Calculated properties

Nb4AlB (P4/mcc) by r2SCAN+rVV10 → electronic DOS in a window of about ±0.4 eV centered on the Fermi energy 0.534 states/eV per atom
rhombohedral Ir3La8SeTe4 (No. 166), neutral selenium antisite on the iridium site (Se_{Ir}), 32-site supercell by r²SCAN → electronic DOS in a window of about ±0.4 eV centered on the Fermi energy 0.651 states/eV per atom
Ca5Ga2Al (Fmmm) by r²SCAN → electronic DOS in a window of about ±0.4 eV centered on the Fermi energy 0.734 states/eV per atom
tetragonal ordered LaNiGe0.5Si0.5 (No. 99), arsenic replacing silicon (As_{Si}), 1-in-4 replacement by GGA-PBEsol → electronic DOS in a window of about ±0.4 eV centered on the Fermi energy 0.842 states/eV per atom
Pd4Si (Fdd2) by GGA-PBEsol → electronic DOS in a window of about ±0.4 eV centered on the Fermi energy 0.483 states/eV per atom
CuAuSn (I4/mmm) by OFR2 → electronic DOS in a window of about ±0.4 eV centered on the Fermi energy 0.305 states/eV per atom
monoclinic NbS2Se2W (No. 12) by rVV10 → electronic DOS in a window of about ±0.4 eV centered on the Fermi energy 0.540 states/eV per atom, polycrystalline shear modulus in the Voigt-Reuss-Hill approximation 24.95 GPa, modulus of elasticity (Hill average) 64.22 GPa, VRH Poisson's ratio 0.287
trigonal Ba3Cu4P4 (No. 164) by AM05 → electronic DOS in a window of about ±0.4 eV centered on the Fermi energy 0.435 states/eV per atom
tetragonal Au3Ga4La2Mg (No. 115), neutral interstitial magnesium (Mg_{i}), 30-site supercell by HSE06 → electronic DOS in a window of about ±0.4 eV centered on the Fermi energy 0.339 states/eV per atom
marcasite-type NiSe2, platinum replacing nickel (Pt_{Ni}), 1-in-8 replacement by TM → electronic DOS in a window of about ±0.4 eV centered on the Fermi energy 0.665 states/eV per atom
tetragonal La5TeZn2 (No. 140), neutral interstitial tellurium (Te_{i}), 32-site supercell by HISS → electronic DOS in a window of about ±0.4 eV centered on the Fermi energy 0.702 states/eV per atom
tetragonal AgCu4Ga3Y2 (No. 115), neutral missing yttrium atom (v_{Y}), 30-site supercell by BEEF-vdW → electronic DOS in a window of about ±0.4 eV centered on the Fermi energy 0.528 states/eV per atom
orthorhombic MoNbZr (No. 74), neutral molybdenum antisite on the zirconium site (Mo_{Zr}), 36-site supercell by HSE06 → electronic DOS in a window of about ±0.4 eV centered on the Fermi energy 0.813 states/eV per atom
trigonal AlMg3Pt2Y3 (No. 157) by LDA → electronic DOS in a window of about ±0.4 eV centered on the Fermi energy 0.692 states/eV per atom
tetragonal Bi2UY (No. 123) by HSE06 → electronic DOS in a window of about ±0.4 eV centered on the Fermi energy 0.540 states/eV per atom, spin polarisation near the Fermi level 68.29 %, largest local magnetic moment (spin contribution) 2.541 μB
orthorhombic ordered LaAl2Sn1.5Si0.5 (No. 38) by HSE12s+SOC → electronic DOS in a window of about ±0.4 eV centered on the Fermi energy 0.495 states/eV per atom